Calculated properties

NiCoPd2Si4 (P4mm) (superlattice period 1 + 1) was studied in DFT (LDA), where its near-Fermi-level density of states (DOS, window half-width ≈ 0.4 eV) equals 0.297 states/eV per atom.
Cd4S2TeSe (P-4m2) (superlattice period 1 + 1) was studied in PET-MAD-S 1.6 (machine-learned potential), where its formation energy per atom equals -0.73 eV atom⁻¹.
A freestanding sheet of TiSe2 (double layer, interlayer rotation 180°, Se at the Ti top site) was studied in PBE+D3(BJ), where its a-axis length equals 3.445 angstrom, its average nearest-neighbour interatomic distance equals 2.566 angstrom, its height difference Δz between the highest and lowest atoms equals 9.524 angstrom and its centre-to-centre interlayer spacing equals 6.276 angstrom.
LiInAu2B4C4 (P-3m1) (1 + 1 superlattice) was studied in r2SCAN+rVV10, where its cell volume per atom equals 11.0 Å³/atom.
Within r2SCAN+D4, In4N2SbAs (Pmm2) (superlattice period 1 + 1) is found to have a near-Fermi-level density of states (DOS, window half-width ≈ 0.4 eV) of 0.236 states/eV per atom.
Within PBE+D3, SrBaO4 (Pmmn) (superlattice period 2 + 2) (remark: doubtful) is found to have a hole conductivity effective mass (directional harmonic mean) of 3.354 m0.
A freestanding sheet of WTe2 (two monolayers stacked with a 180° twist, tellurium over hollow sites) was studied in DFT (LDA), where its ionisation energy equals 4.97 eV.
GaInCu2O4 (P-3m1) (superlattice period 1 + 1) was studied in DFT (LDA), where its formation energy per atom equals -1.36 eV atom⁻¹.
WSiGe (Pmmn) (2 + 2 superlattice) was studied in DFT-PBE, where its θD from the mean sound velocity equals 511.6 K.
A sheet of GeSb2Se4 (two layers, turned 180°, Se over Ge) was studied in DFT-PBE, where its theoretical bandgap energy equals 0.00 eV.
ZnCuCeP2 (P3m1) was studied in DFT (LDA), where its magnetic moment equals 0.18 Bohr magnetons per atom.
A freestanding sheet of MoS2 (parallel-stacked bilayer with S in the hollow position) was studied in rev-vdW-DF2, where its theoretical bandgap energy equals 1.18 eV.
Ge4SSe2Te (Pm) was studied in rev-vdW-DF2, where its a-axis length equals 4.463 angstrom, its cell parameter along the b axis equals 3.920 angstrom, its c lattice constant equals 11.10 angstrom, its mass per unit volume equals 5.199 g/cm^3, its average nearest-neighbour interatomic distance equals 2.556 angstrom and its β angle of the conventional unit cell equals 90.44 degrees.
A freestanding sheet of Sb2Se3 (bilayer, 0° twist, Se over deeper-lying Se) was studied in PBE0@PBE (remark: doubtful: the step to a band edge, which was taken from another method's bands, may not hold here), where its ionisation energy equals 5.44 eV.
Within revPBE, Ga2In2SbAs3 (R3m) (remark: doubtful: it includes the strain energy of another functional's geometry) is found to have a formation energy per atom of -0.21 eV atom⁻¹.
AlGaScBP4 (Pm) (superlattice period 1 + 1) was studied in hybrid DFT (HSE06), where its theoretical bandgap energy equals 1.40 eV.
GaInAlP2As (Pmm2) (superlattice period 1 + 1) was studied in DFT-PBE, where its cell volume per atom equals 23.5 Å³/atom.
Within PBE+D3(BJ), a freestanding sheet of ScSbSe2Te (untwisted bilayer, Te over deeper-lying Se) is found to have an a-axis length of 3.988 angstrom, an average nearest-neighbour interatomic distance of 2.803 angstrom, a height difference Δz between the highest and lowest atoms of 16.40 angstrom and a centre-to-centre interlayer spacing of 9.627 angstrom.
A freestanding sheet of InS (two monolayers stacked with a 180° twist, sulfur over hollow sites) was studied in revPBE+D3(BJ), where its interlayer binding energy of the bilayer equals 0.461 J/m2.
A sheet of InGaSeTe was studied in LAK (remark: doubtful: it includes the strain energy of another functional's geometry), where its formation energy per atom equals -0.48 eV atom⁻¹.
Ni2Pt3CoFe2 (Pmm2) was studied in rSCAN, where its magnetic moment equals 1.40 Bohr magnetons per atom.
A freestanding sheet of NbS2 (two monolayers stacked with a 180° twist, sulfur above sulfur) was studied in PBE+D3(BJ), where its WF equals 6.09 eV.
ZnHgSiSe2S2 (P-4) (superlattice period 2 + 2) was studied in PET-OMAD-S (machine-learned potential), where its cell volume per atom equals 22.6 Å³/atom.
Within DFT-PBEsol, NbYO4 (P2/c) is found to have a formation energy per atom of -3.30 eV atom⁻¹.